DFT results

Compound; Case; Method; Remark; Result
non-crystalline In-Ga oxide of metal composition In:Ga = 3:1; "In atom (bonded to 6 O; 3.49 Å from the defect) at an O vacancy (charge 0; the missing O was bonded to 2 In and 1 Ga; nearest metals In at 1.9 Å, In at 2.1 Å, Ga at 2.1 Å, In at 3.4 Å and In at 3.5 Å)"; r2SCAN; "such values missed their lab check, which had only other elements; a learned potential made the glass; it may ionize in a larger cell; the sign means little, as η is near 1"; "¹¹⁵In quadrupole coupling C_Q (eQV_zz/h) 173 MHz; EFG asymmetry parameter η 0.96"
amorphous In-Zn oxide (In:Zn = 2:1); "In atom (neighbours O at 2.08, 2.11, 2.14, 2.29, 2.38 and 2.53 Å; nearest metal In at 3.15 Å; 2.24 Å from the defect) at an O vacancy (charge +2; the missing O was bonded to 3 In; nearest metals In at 2.0 Å, In at 2.0 Å, In at 2.2 Å, In at 3.4 Å and In at 3.4 Å)"; LAK on r²SCAN geometries; "such values missed their lab check, which had only other elements; a learned potential made the glass"; "¹¹⁵In quadrupole coupling C_Q (eQV_zz/h) 211 MHz; EFG asymmetry parameter η 0.58"
non-crystalline In-Ga oxide of metal composition In:Ga = 1:1; In atom (bonded to 5 O at 2.06 to 2.19 Å), defect-free, melt-quenched sample 5; r2SCAN; "such values missed their lab check, which had only other elements; a learned potential made the glass; the sign means little, as η is near 1"; "¹¹⁵In quadrupole coupling C_Q (eQV_zz/h) -92 MHz; EFG asymmetry parameter η 0.99"
non-crystalline In-Zn oxide of metal composition In:Zn = 5:1; "In atom (bonded to 5 O; 3.53 Å from the defect) at interstitial H (charge -1; as H on metal; nearest metals In at 1.8 Å, In at 1.9 Å, Zn at 2.2 Å, Zn at 3.5 Å and In at 3.5 Å)"; r2SCAN; "such values missed their lab check, which had only other elements; a learned potential made the glass; usually not the lowest form at this charge; the sign means little, as η is near 1"; "¹¹⁵In quadrupole coupling C_Q (eQV_zz/h) -119 MHz; EFG asymmetry parameter η 0.91"
non-crystalline In-Ga oxide of metal composition In:Ga = 2:1; "In atom (bonded to 5 O; to 6 O without the defect; 2.90 Å from the defect) at an O vacancy holding one H (charge -1; as H on metal; the missing O was bonded to 1 In and 2 Ga; nearest metals Ga at 1.7 Å, Ga at 1.9 Å, In at 1.9 Å, In at 3.2 Å and In at 3.3 Å)"; HSE06 on r²SCAN geometries; "such values missed their lab check, which had only other elements; a learned potential made the glass; it may ionize in a larger cell; metals trap two of the electrons, and in HSE06 such forms are almost never as stable as charge +1; the sign means little, as η is near 1"; ¹¹⁵In quadrupole coupling C_Q (eQV_zz/h) 239 MHz
a-InGaZnO (In:Ga:Zn = 2:3:1); In atom (bonded to 5 O at 2.07 to 2.23 Å) (the higher in coupling of 2 such), defect-free, melt-quenched sample 4; HSE06 on r²SCAN geometries; "such values missed their lab check, which had only other elements; a learned potential made the glass"; ¹¹⁵In quadrupole coupling C_Q (eQV_zz/h) 342 MHz
a-InGaZnO (In:Ga:Zn = 3:1:1); In atom (bonded to 5 O at 2.07 to 2.29 Å), defect-free, melt-quenched sample 8; HSE06 on r²SCAN geometries; "such values missed their lab check, which had only other elements; a learned potential made the glass"; ¹¹⁵In quadrupole coupling C_Q (eQV_zz/h) -188 MHz
amorphous In2O3; "In atom (bonded to 6 O; 3.00 Å from the defect) at interstitial H (charge -1; as a hydroxyl; nearest metals In at 2.5 Å, In at 2.6 Å, In at 2.7 Å, In at 2.9 Å and In at 3.0 Å)"; LAK on r²SCAN geometries; "such values missed their lab check, which had only other elements; a learned potential made the glass; it may ionize in a larger cell; metals trap two of the electrons, and in HSE06 such forms are almost never as stable as charge +1"; ¹¹⁵In quadrupole coupling C_Q (eQV_zz/h) 192 MHz
amorphous In-Ga oxide (In:Ga = 1:2); In atom (bonded to 5 O at 2.08 to 2.22 Å), defect-free, quenched sample 4; HSE06 on r²SCAN geometries; "such values missed their lab check, which had only other elements; a learned potential made the glass"; ¹¹⁵In quadrupole coupling C_Q (eQV_zz/h) 314 MHz
non-crystalline In-Zn oxide of metal composition In:Zn = 1:1; In atom (bonded to 6 O at 2.09 to 2.48 Å), defect-free, melt-quenched sample 7; HSE06 on r²SCAN geometries; "such values missed their lab check, which had only other elements; a learned potential made the glass"; ¹¹⁵In quadrupole coupling C_Q (eQV_zz/h) 266 MHz
a-InGaZnO (In:Ga:Zn = 4:1:1); In atom (bonded to 6 O at 2.13 to 2.35 Å) (the lower in coupling of 2 such), defect-free, melt-quenched sample 5; HSE06 on r²SCAN geometries; "such values missed their lab check, which had only other elements; a learned potential made the glass; the sign means little, as η is near 1"; ¹¹⁵In quadrupole coupling C_Q (eQV_zz/h) 202 MHz